Calculated properties

We ran a mean-field microkinetic model on rev-vdW-DF2 (worse than guessing on published processes) on thermal ALD of Ir on Ir(100) from Ir(C2H4)2Cp, then O2 (doses: 10 Pa for 2 s then 100 Pa for 10 s, with 5 s purges) (remark: this model missed its lab check; the model has no sink for the precursor's carbon, so any that stays limits growth; self-limited growth) and found that its net growth per cycle (GPC) of Ir at 200 °C is 2.2 atoms/nm² and its net growth per cycle (GPC) of Ir at 300 °C is 2.2 atoms/nm².